Computed values

r²SCAN+rVV10 run on ZrGeTe3 [Pnma] finished: enthalpy of formation = -0.62 eV/atom